## PdSrBaO3 in C2/m
r²SCAN results
average self-force constant of Ba: 111 N/m
average self-force constant of Sr: 116 N/m
average self-force constant of Pd: 300 N/m
average self-force constant of O: 130 N/m

## MgCaSrSbP in Cmc2_1
HSE06 + SOC results
ratio of a-axis electrical conductivity to relaxation time at 900 K without doping: 0.0026 ×10¹⁸ per Ω m s
b-axis electrical conductivity per relaxation time σ/τ of the undoped material at 900 K: 0.00032 ×10¹⁸ per Ω m s
intrinsic σ/τ along c at 900 K: 0.00053 ×10¹⁸ per Ω m s